First-principles data

DD-PBE0 + transition-state theory with r2SCAN prefactors run on interstitial molecular H2 in amorphous InGaZnO4 quenched at 270 K/ps, average over sites adjacent to voids (remark: a learned potential made the glass; not checked against measurements) finished: log10 of the lowest-barrier hop's rate per second (charge 0, H2 moves to another place, at 100 °C) = 2.9, log10 of the lowest-barrier hop's rate per second (charge 0, H2 moves to another place, at 250 °C) = 5.6, log10 of the lowest-barrier hop's rate per second (charge 0, H2 moves to another place, at 400 °C) = 7.1